First-principles data

DFT (r2SCAN) gives ScGaN2 (Cm) (remark: without LO-TO splitting) a top zone-centre optical mode of 706 cm-1.

PET-OMAD-S (machine-learned potential) predicts that Ti2W5 (R-3m) has a stiffness matrix element C44 of 65.65 GPa, a Poisson's ratio (Voigt–Reuss–Hill average) of 0.362, a polycrystalline longitudinal sound velocity of 4.544 km/s, an aggregate shear-wave velocity V_S of 2.115 km/s and an elastic Debye temperature θ_D of 283.8 K.

DFT-PBEsol predicts that V5Ir (Cmmm) has a K_0 of 241 GPa.

DFT-PBEsol predicts that NH4At (Imm2) (+2% biaxial strain in the (001) plane) has a lowest ω_opt(Γ) (< 0 if imaginary) of -109.6 cm-1, a mean high-frequency relative permittivity of 3.261 and an isotropically averaged refractive index n(λ → ∞) of 1.806.